DFT results

formula, system, functional, remark, E_ads (negative for stable adsorption) [eV]
GaCl3(ads) on bare monoclinic-phase ZrO2(-111), "coverage 0.75 per nm², intact", RPBE-D3//r²SCAN+rVV10, "not checked against measurements; counts from the monomer, though the vapour can be largely dimers", -2.26